formula & system & functional & remark & result \\
\hline
the gas-phase reaction TeCl(NCO) → TeCl + NCO & - & a collision-limit estimate on r2SCAN-D4//PBE0-D3(BJ) & not checked against measurements; spin-orbit coupling is treated only roughly & log10 of an upper bound on the high-pressure rate constant in s⁻¹ (200 °C) -9.0; log10 of an upper bound on the high-pressure rate constant in s⁻¹ (300 °C) -4.5; log10 of an upper bound on the high-pressure rate constant in s⁻¹ (400 °C) -1.3 \\
gas-phase reaction BiMe2(NEt2) → BiMe2 + NEt2 & - & a collision-limit estimate on CCSD(T)//PBE0-D3(BJ) & not checked against measurements & log10 of an upper bound on the high-pressure rate constant in s⁻¹ (200 °C) -0.5; log10 of an upper bound on the high-pressure rate constant in s⁻¹ (300 °C) 2.9; log10 of an upper bound on the high-pressure rate constant in s⁻¹ (400 °C) 5.3 \\
gas-phase reaction ZrCl3(NCO) → ZrCl3 + NCO & - & a collision-limit estimate on r2SCAN-D4//PBE0-D3(BJ) & not checked against measurements & log10 of an upper bound on the high-pressure rate constant in s⁻¹ (200 °C) -34.6; log10 of an upper bound on the high-pressure rate constant in s⁻¹ (300 °C) -25.3; log10 of an upper bound on the high-pressure rate constant in s⁻¹ (400 °C) -18.9 \\
gas-phase reaction Cr(CO)5(OH2) → Cr(CO)5 + H2O & - & a collision-limit estimate on ωB97M-V//PBE0-D3(BJ) & not checked against measurements; a structure keeps a stray imaginary mode & log10 of an upper bound on the high-pressure rate constant in s⁻¹ (200 °C) 8.8; log10 of an upper bound on the high-pressure rate constant in s⁻¹ (300 °C) 10.2; log10 of an upper bound on the high-pressure rate constant in s⁻¹ (400 °C) 11.1 \\
gas-phase reaction Pt(CO)3(SMe2) → Pt(CO)3 + Me2S & - & a collision-limit estimate on ωB97M(2)//PBE0-D3(BJ) & not checked against measurements & log10 of an upper bound on the high-pressure rate constant in s⁻¹ (200 °C) 12.3 \\
gas-phase reaction Sn(iPr)(NMe2)3 → Sn(iPr)(NMe2)2 + NMe2 & - & a collision-limit estimate on CCSD(T)//PBE0-D3(BJ) & not checked against measurements & log10 of an upper bound on the high-pressure rate constant in s⁻¹ (200 °C) -7.6; log10 of an upper bound on the high-pressure rate constant in s⁻¹ (300 °C) -2.7; log10 of an upper bound on the high-pressure rate constant in s⁻¹ (400 °C) 0.8 \\
gas-phase reaction Mo(C2Me2)(CO)5 → Mo(C2Me2)(CO)4 + CO & C2Me2: 2-butyne & a collision-limit estimate on PBE0-D3(BJ) & not checked against measurements & log10 of an upper bound on the high-pressure rate constant in s⁻¹ (200 °C) 7.0; log10 of an upper bound on the high-pressure rate constant in s⁻¹ (300 °C) 8.8; log10 of an upper bound on the high-pressure rate constant in s⁻¹ (400 °C) 10.1 \\
gas-phase reaction Mn2(CO)10 → 2 Mn(CO)5 & - & a collision-limit estimate on ωB97M(2)//PBE0-D3(BJ) & not checked against measurements; far from the other functionals; the dimer is a loose pair & log10 of an upper bound on the high-pressure rate constant in s⁻¹ (200 °C) -4.3; log10 of an upper bound on the high-pressure rate constant in s⁻¹ (300 °C) 0.1; log10 of an upper bound on the high-pressure rate constant in s⁻¹ (400 °C) 3.2 \\
gas-phase reaction AlCl2(Me-amd) → AlCl2 + Me-amd & Me-amd: N,N'-dimethylacetamidinato & a collision-limit estimate on PBE0-D3(BJ) & not checked against measurements & log10 of an upper bound on the high-pressure rate constant in s⁻¹ (200 °C) -35.3; log10 of an upper bound on the high-pressure rate constant in s⁻¹ (300 °C) -25.6; log10 of an upper bound on the high-pressure rate constant in s⁻¹ (400 °C) -18.8 \\
gas-phase reaction SbBr2 → SbBr + Br & - & a collision-limit estimate on ωB97M-V//PBE0-D3(BJ) & not checked against measurements & log10 of an upper bound on the high-pressure rate constant in s⁻¹ (200 °C) -12.4; log10 of an upper bound on the high-pressure rate constant in s⁻¹ (300 °C) -7.6; log10 of an upper bound on the high-pressure rate constant in s⁻¹ (400 °C) -4.2 \\
gas-phase reaction VCl3I → VCl3 + I & - & a collision-limit estimate on ωB97M(2)//PBE0-D3(BJ) & not checked against measurements & log10 of an upper bound on the high-pressure rate constant in s⁻¹ (200 °C) -4.5; log10 of an upper bound on the high-pressure rate constant in s⁻¹ (300 °C) -0.9; log10 of an upper bound on the high-pressure rate constant in s⁻¹ (400 °C) 1.7 \\
gas-phase reaction Ta(NtBu)I3 → Ta(NtBu)I2 + I & - & a collision-limit estimate on PBE0-D3(BJ) & not checked against measurements & log10 of an upper bound on the high-pressure rate constant in s⁻¹ (200 °C) -18.7; log10 of an upper bound on the high-pressure rate constant in s⁻¹ (300 °C) -12.3; log10 of an upper bound on the high-pressure rate constant in s⁻¹ (400 °C) -7.8 \\
the gas-phase reaction LaCp3(C2H4) → LaCp3 + C2H4 & - & a collision-limit estimate on CCSD(T)//PBE0-D3(BJ) & not checked against measurements & log10 of an upper bound on the high-pressure rate constant in s⁻¹ (200 °C) 12.8 \\
gas-phase reaction WCl(NH2)5 → W(NH2)5 + Cl & - & a collision-limit estimate on CCSD(T)//PBE0-D3(BJ) & not checked against measurements & log10 of an upper bound on the high-pressure rate constant in s⁻¹ (200 °C) -11.6; log10 of an upper bound on the high-pressure rate constant in s⁻¹ (300 °C) -6.5; log10 of an upper bound on the high-pressure rate constant in s⁻¹ (400 °C) -2.9 \\
gas-phase reaction WOF4(py) → WOF4 + pyridine & py: pyridine & a collision-limit estimate on CCSD(T)//PBE0-D3(BJ) & not checked against measurements & log10 of an upper bound on the high-pressure rate constant in s⁻¹ (200 °C) 5.3; log10 of an upper bound on the high-pressure rate constant in s⁻¹ (300 °C) 7.6; log10 of an upper bound on the high-pressure rate constant in s⁻¹ (400 °C) 9.2 \\
gas-phase reaction Zr(MeCp)2Me(OMe) → Zr(MeCp)Me(OMe) + MeCp & - & a collision-limit estimate on ωB97M(2)//PBE0-D3(BJ) & not checked against measurements & log10 of an upper bound on the high-pressure rate constant in s⁻¹ (200 °C) -21.9; log10 of an upper bound on the high-pressure rate constant in s⁻¹ (300 °C) -14.3; log10 of an upper bound on the high-pressure rate constant in s⁻¹ (400 °C) -8.9 \\